First-principles data

Compound  Case  Method  Remark  Reaction energy of the ligand's uptake [eV]
a-Al2O3 with 7.2 F/nm²  reaction Al* + F* + HCOOH(g) → Al(HCOO)* + HF(g) at a top Al atom (originally bonded to 2 O and 2 F), surface area of 1.11 nm² per cell  HSE06-D3(BJ)//r2SCAN+rVV10  not checked against measurements; one patch of a glass that a learned potential made; the surface is metastable, as it has a lower form  -0.33
amorphous AlF3  reaction Al(HCOO)* + F* + HCOOH(g) → Al(HCOO)2* + HF(g) at a top Al atom (originally bonded to 5 F), surface area of 1.39 nm² per cell  ωB97M-V//r2SCAN+rVV10  not checked against measurements; a state may be metastable; one site of one small amorphous model  0.31
fluorinated monoclinic HfO2(-111) surface at a F coverage of 18.3 nm⁻²  reaction Hf* + NH3(g) → Hf(NH3)* at a top Hf atom (originally bonded to already come out onto the surface, 6.3 Å from its site, and has 6 F), 1.31 nm² cell of a rebuilt version of the surface  rev-vdW-DF2//r2SCAN+rVV10  not checked against measurements; the surface has many rebuilt forms, and lower ones may exist; the surface is metastable, as it has a lower form  -1.24